First-principles data

With MACE-MPA-0 (machine-learned potential), we obtain for ordered Cd₀.₅Zn₀.₅WO₄ (P2) (ε_biax = -2% in the (001) plane) a V/N of 12.2 Å³ per atom.
Calculations on ordered BaZr₀.₅Ti₀.₅O₃ (P4mm) (initial space group P4mm) with GGA-PBEsol yield a V/N of 13.8 Å³ per atom.